PET-OMAD-S (machine-learned potential) predicts that AlAsInSb in Pmm2 (lattice fixed to that of InGaAsSb) has a compression modulus of 53 GPa.
r²SCAN predicts that HfMoN$_2$ in P-3m1 ((11-20) in-plane biaxial strain of -1.6%) has a density of electronic states g(E) within roughly 0.2 eV on either side of the Fermi level of 0.297 states/eV per atom, an average electron speed at the Fermi level of 3.812 10⁵ m/s, an energy difference ΔE with respect to the unstrained lattice of 11.83 meV atom⁻¹ and a ⟨σ$_∥$⟩ (tension positive) of -10.97 GPa.
GGA-PBEsol gives KLaO$_4$Ru in I4mm ((001) in-plane biaxial strain of +1.5%) an out-of-plane strain ε$_⊥$ for the (001) orientation of -0.825 %.
GGA-PBE predicts that BaO$_8$P$_2$Sr$_2$ in R-3m has an electron effective mass m* of 0.43 m_e.